First-principles data

Task: estimate the DFT-LDA result for Zn6SeSTe4 [C2] (remark: doubtful: it includes the strain energy of another functional's geometry).
Answer: alloy formation enthalpy from the C222 parent compounds Zn3SeTe2 and Zn3STe2 0.285 meV atom⁻¹